Calculated properties

cadmium selenide (Fm-3m) by PBE -> speed of sound (longitudinal, polycrystalline) 3.808 km s⁻¹, transverse elastic wave velocity in the polycrystal 2.014 km s⁻¹, Debye temperature from elastic constants 233.4 K [measured: CdSe (P63mc): longitudinal speed of sound = 3.86 km/s (single crystal, 300 K, piezoelectrically active mode), Debye temperature = 180 K; CdSe (hexagonal, class 6mm, P63mc): transverse speed of sound = 1540 m/s, or 1.54 km/s (piezoelectrically stiffened shear mode v4D)]
TaNbO$_{5}$ (P2/m) by revPBE -> average volume per atom 18.4 Å³ per atom
Ge2CO2 (I-4m2), sheet, 1 layer by PBE+D3(BJ) -> enthalpy of formation -0.65 eV/atom
CsTlTiF$_{6}$ (P3m1) by LDA (remark: doubtful: it relaxed to a cell whose proportions differ from the given one's by over 8%) -> average volume per atom 15.6 Å³ per atom
(11-20)-oriented silver indium telluride surface (R3m), 9.3 Å film by PBE -> mean nearest-neighbour distance 2.768 Å, slab thickness between the outermost nuclei 8.012 Å, shortest interatomic distance d$_{min}$ 2.718 Å
(100)-oriented Ga$_{2}$AlAs$_{3}$ surface (Imm2), 10.1 Å film by HSE06@PBE -> computed bandgap energy 1.41 eV
(11-20)-oriented InGaAlAs$_{3}$ surface (P3m1), 8.2 Å film by PBE -> ionization potential 4.99 eV
Fe$_{3}$Co$_{2}$Al (P4/mmm) by r2SCAN -> net magnetic moment μ 1.88 μB/atom
Ba$_{3}$P$_{4}$ (Cc) by LAK -> computed maximum bandgap in the neighbourhood of the Fermi energy 0.862 eV, computed HOMO-LUMO gap 0.862 eV
(11-20)-oriented Pb$_{3}$Cd$_{2}$SeTe$_{4}$ surface (R-3m), 8.8 Å film by PBEsol -> CBM depth below vacuum 4.11 eV
GaAlNAs (P3m1) by PBEsol -> lattice parameter a 3.562 Å, c-axis lattice parameter 5.994 Å, density 4.679 g/cm3, mean nearest-neighbour distance 2.059 Å, mean nearest-neighbour distance of Al 1.881 Å
WMoN$_{2}$ (R3) by optB86b-vdW -> mean density of states in a window of roughly ±0.4 eV centred on E$_{F}$ 0.451 states/eV per atom
Re2C (P63/mmc), (10-10) surface, 9.9 Å film by PBEsol -> work function Φ 4.74 eV
Sc$_{2}$AsPO$_{8}$ (I-4m2) by MACE-MPA-0 (machine-learned potential) -> bulk elastic modulus 141 GPa
Ge2Sn3Si3 (R3m) by PET-OMAD-S (machine-learned potential) -> enthalpy of formation 0.11 eV/atom
(11-20)-oriented potassium bismuthate surface (R-3c), 6.0 Å film by HSE06@PBE -> computed bandgap energy 1.27 eV [measured: bulk KBiO3 (phase not stated): band gap = 2.04 eV]
CdZn$_{5}$O$_{6}$ (R3), neutral O vacancy (V$_{\mathrm{O}}$) (site 3 of 4), 24-atom cell by PBEsol -> mean radial displacement of the defect's first coordination shell (positive outward) -0.181 Å, max. displacement of host atoms 0.304 Å
LaPtInSi$_{2}$ (Pmm2) by PBE -> enthalpy of formation -0.62 eV/atom
PdNiGe (P4/nmm), substitutional Fe on the Pd site (Fe$_{\mathrm{Pd}}$), 25% Fe by SCAN -> mean density of states in a window of roughly ±0.4 eV centred on E$_{F}$ 0.357 states/eV per atom, spin polarization near E$_{F}$ -38.12 %, total spin magnetic moment of the cell 2.009 μ_B, max. atomic spin moment m$_{s}$ 2.637 μ_B
Ca$_{2}$Au$_{2}$Pb (P4/mbm), substitutional Cd on the Pb site (Cd$_{\mathrm{Pb}}$), 1 in 6 by LDA -> lattice parameter a 7.818 Å, c-axis lattice parameter 3.762 Å, average distance from the impurity site to the 14 nearest atoms 3.395 Å, relative change in volume per atom -0.464 %
stishovite (silicon dioxide) (P4$_{2}$/mnm), substitutional N on the O site (N$_{\mathrm{O}}$), under +1% of biaxial strain in the (001) plane, 12.5% N by PBEsol (remark: doubtful) -> c-axis lattice parameter 2.693 Å
Th$_{2}$O$_{2}$SeS (P4mm) by r2SCAN -> density 9.050 g/cm3, mean nearest-neighbour distance 2.623 Å, mean interatomic distance between selenium and its 13 nearest neighbouring atoms 3.233 Å, mean interatomic distance between sulfur and its 13 nearest neighbouring atoms 3.213 Å
Li$_{2}$Cu$_{2}$SeTe (P4mm), neutral Te on the Se site (Te$_{\mathrm{Se}}$), 24-atom cell, from the pure elements by r2SCAN -> formation enthalpy 0.47 eV
BaHfAl$_{4}$ (F-43m), substitutional Zr on the Hf site (Zr$_{\mathrm{Hf}}$), 1 in 4 by WC (remark: doubtful: it includes the strain energy of another functional's geometry) -> energy of substitution -0.56 eV